Computed values

Crystal  Space group  Case  Method  Calculated bandgap [eV]
C<sub>3</sub>Si  P-4m2  ε<sub>biax</sub> = +2% in the (001) plane, all other strains zero  GW (G0W0 from PBE)  2.39
NiRu  R-3m  -  LDA  0.00